Zr2NiPtSn2 [Pm]
functional: r2SCAN shifted to the HSE06 gap
refractive index at 589 nm nearly normal to the ab plane: 5.02
RI at 589 nm (vibration direction 5° from a): 5.11
nb(589 nm): 5.15

Na2InAlS4 [I-4]
functional: r2SCAN+rVV10 shifted to the HSE06 gap
n⊥c (λ = 589 nm): 2.15
refractive index along the c axis at 589 nm: 2.10

K2TcOCl5 [Pnma]
functional: r2SCAN+rVV10 shifted to the HSE06 gap
index of refraction along a at a wavelength of 589 nm: 1.97
nb(589 nm): 1.96
refractive index along the c axis at 589 nm: 1.96

Rb3Ce2TmS6 [C2/m]
functional: r2SCAN+rVV10 shifted to the HSE06 gap
refractive index at 589 nm normal to the ab plane: 1.99
nb(589 nm): 2.08
index of refraction along a at a wavelength of 589 nm: 2.08

KLaGeS4 [P2_1]
functional: r2SCAN+rVV10 shifted to the HSE06 gap
refractive index at 589 nm nearly normal to the ab plane: 2.24
nb(589 nm): 2.30
RI at 589 nm (vibration direction 6° from a): 2.34

Pb2ThF8 [C2/m]
functional: r2SCAN shifted to the HSE06 gap + SOC
principal refractive index at 589 nm (axis close to the bc-plane normal): 1.79
nb(589 nm): 1.80
refractive index at 589 nm at 4° to the c axis: 1.81

C2H8Cl2N4O2Zn [P-1]
functional: r2SCAN+rVV10 shifted to the HSE06 gap
refractive index at 589 nm at 29° to the c axis: 1.61
refractive index n at 28° from [010] (λ = 589 nm): 1.64
RI at 589 nm (vibration direction 37° from a): 1.68

Ca3ZnMnO6 [R-3c]
functional: r2SCAN+U shifted to the HSE06 gap
n⊥c (λ = 589 nm): 2.08
refractive index along the c axis at 589 nm: 2.16

Cs3RbOs2O8 [P-3m1]
functional: r2SCAN shifted to the HSE06 gap
n⊥c (λ = 589 nm): 1.86
refractive index along the c axis at 589 nm: 1.91

Mg3FeO4 [Fmmm]
functional: r2SCAN+U shifted to the HSE06 gap
index of refraction along a at a wavelength of 589 nm: 1.88
nb(589 nm): 1.86
refractive index along the c axis at 589 nm: 1.84

BaBi4Ti4O15 [I4/mmm]
functional: r2SCAN shifted to the HSE06 gap + SOC
n⊥c (λ = 589 nm): 2.66
refractive index along the c axis at 589 nm: 2.60

open-framework Si (Si24) [Cmcm]
functional: r2SCAN shifted to the HSE06 gap
index of refraction along a at a wavelength of 589 nm: 3.77
nb(589 nm): 4.08
refractive index along the c axis at 589 nm: 3.69
lab value: Si (Fd-3m): refractive index = 3.5 (typical value)

Hg3MnBr8 [R-3m]
functional: r2SCAN+U+rVV10 shifted to the HSE06 gap
n⊥c (λ = 589 nm): 2.26
refractive index along the c axis at 589 nm: 2.21

Ho3AuO6 [P-1]
functional: r2SCAN shifted to the HSE06 gap
RI at 589 nm (vibration direction 37° from a): 1.97
refractive index at 589 nm at 26° to the c axis: 2.20
refractive index n at 13° from [010] (λ = 589 nm): 2.30

Tm2Cu(SO4)2(TeO3)2 [P-1]
functional: r2SCAN shifted to the HSE06 gap
refractive index at 589 nm at 34° to the c axis: 1.74
refractive index n at 55° from [010] (λ = 589 nm): 1.81
RI at 589 nm (vibration direction 6° from a): 1.83

CuAlTeS [Cc]
functional: r2SCAN shifted to the HSE06 gap
refractive index along the c axis at 589 nm: 2.84
nb(589 nm): 2.86
refractive index at 589 nm normal to the bc plane: 2.87